Calculated properties

| Compound | System | Method | Remark | E_seg,min (from a substitutional site in bulk CoSi, negative if bound) [eV] |
|---|---|---|---|---|
| C substituting for Si at the coincidence interface of B20 CoSi(001) with N-terminated TiN(111) | one solute atom per 1.15 nm², matched at 6:15 surface cells, rotated by 0°, TiN strained by 1.5% and -2.4% | DFT-PBEsol | not checked against measurements; an idealized interface, with no sites tried inside the TiN; the interface was relaxed in a higher electronic state; the solute relaxes over 1 Å off that site | -1.47 |